Computed values

SiMe3(NMe2) adsorbed on aminated monoclinic HfO2(001), with 3.8 bridging NH2 and 3.8 bridging OH per nm², adsorbed without dissociation, 0.95/nm² by r²SCAN+rVV10 (remark: not checked against measurements; the surface is metastable, as it has a lower form) → energy of adsorption, negative when adsorption is favorable -0.72 eV
Hf(NEt2)4 adsorbed on amorphous SiO2 with 4.1 OH per nm², coverage 0.34 per nm², intact by rev-vdW-DF2//r²SCAN+rVV10 (remark: the same calculation in r2SCAN+rVV10 missed its lab check; one small patch, and a learned potential made the glass; the surface is metastable, as it has a lower form; at best metastable, as a reacted form is lower in r2SCAN+rVV10) → energy of adsorption, negative when adsorption is favorable -1.15 eV
SiMe3(NMe2) adsorbed on Si(110), with one H on each top Si atom, adsorbed without dissociation, 0.80/nm² by r²SCAN+rVV10 (remark: not checked against measurements) → energy of adsorption, negative when adsorption is favorable -0.42 eV
HCHO/C54-TiSi₂(001), clean surface, adsorbed without dissociation, 0.64/nm² by optB88-vdW (remark: not checked against measurements; the thin slab distorts; the surface is metastable, as it has a lower form) → energy of adsorption, negative when adsorption is favorable -2.37 eV